Computed values

compound  case  theory  remark  nuclear quadrupole coupling constant C_Q of ¹⁷O [MHz]  EFG asymmetry parameter η
amorphous InGaZnO4 quenched at 270 K/ps  O atom (bonded to 2 In and 1 Ga; 3.69 Å from the defect) at interstitial H (charge +1; as a hydroxyl; nearest metals Zn at 2.5 Å, In at 2.8 Å, In at 2.8 Å, Ga at 3.0 Å and In at 3.1 Å)  DFT (r2SCAN)  such values missed their lab check; a learned potential made the glass  5.45  0.22